Computed values

formula  symmetry  system  theory  density of states within about 0.4 eV of the Fermi level [states/eV per atom]
Co2MgAl  I4/mmm  -  r2SCAN+rVV10  0.750
CsRbNbI6  F-43m  -  GGA-PBEsol  0.715
WNbS4  P-6m2  Re substituting for Nb, 1 in 4  rev-vdW-DF2  0.200
Sr3In7Ga4  P-1  Cd substituting for In (5-fold site), 1 in 14  HISS  0.298